{"compound": "NaCu2CoF6", "space_group": "P1", "method": "HSE06", "size of the largest magnetic moment inside any cobalt atomic sphere [Bohr magnetons]": 2.64, "size of the largest magnetic moment inside any copper atomic sphere [Bohr magnetons]": 0.62}